Simulation summary

formula & symmetry & case & theory & remark & result \\
\hline
adsorbed SiCl₄ on the Ni-terminated δ-phase Ni₂Si(100) slab (lattice parameters b < a < c) with a preadsorbed Si coverage of 13.4 nm⁻² & - & 1.05 nm² cell & optB88-vdW//rev-vdW-DF2 & the same calculation in rev-vdW-DF2 missed its lab check on clean surfaces; it binds differently on the clean surface & ΔΔE_ads vs. clean surface (positive = weaker binding) 0.43 eV \\
breakdown of CH₃OH* into CH₃* and OH* on an Ir(111) surface carrying a preadsorbed O layer of 9.7 atoms per nm² & - & 1.03 nm² cell & RPBE//rev-vdW-DF2 & the layer rearranges into a higher form than its reference, and a lower one may exist; the barrier may be too high, as the path starts above the reactants' lowest state; the search may have missed a lower arrangement of the layer; the reactant is unbound in this method, so this means little & intrinsic activation energy of the surface step, from the adsorbed reactant 2.40 eV \\
P_Ta in a-Ta₄N & - & mean over sites & r2SCAN & not checked against measurements; a learned potential made the glass; some hops differ from the host atom's; some hops don't start from their lowest state; some hops end in hardly any well; sites were chosen for an easy hop of the host's atom & vacancy-hop activation energy relative to Ta self-diffusion (migration barrier difference minus binding energy) 1.36 eV \\
Ga7AlAs8 & F-43m & Ni on Al's site, an ordered alloy & HSE06 & this method missed its lab check & q_max (stable charge states) 0.00 e \\